Calculated properties

At the DFT-r2SCAN level, a vanadium-on-Ge substitution in scheelite-type ZrGeO4 (sublattice concentration 1/8) shows a net spin moment of the cell of 1 μB and a largest spin moment on one atom of 0.796 μB.
According to HSEsol, a nanosheet of SnSSe (space group #10) (2-layer-thick film) has a calculated smallest direct gap of 1.682 eV.
According to DFT-r2SCAN, the (10-10) surface of ScMnGe (space group P-62m) (16.9 Å film) (remark: doubtful) has a work function of 3.23 eV.
At the DFT-PBEsol level, Np2NSb (space group #166) shows a lattice constant a of 3.333 Å and a lattice constant c of 23.88 Å.
At the DFT (LDA) level, Na2AgAsS4 (space group #82) (remark: doubtful: it includes the strain energy of another functional's geometry) shows an energy of formation of -0.56 eV/atom.
According to DFT-HSE06, P substituting for B in LaIr4B4 (space group P42/n) (1 in 16) has a density of states within about 0.4 eV of the Fermi level of 0.217 states/eV per atom.
According to r²SCAN+rVV10, KNiAu3C6N6 (space group P312) has a largest spin moment on one atom of 1.719 μB.
According to DFT-PBEsol, a neutral Ag_Pt center in Ba4PtAg2 (space group #2) (35-atom simulation cell, with respect to the elemental phases) has a defect formation energy of 1.43 eV.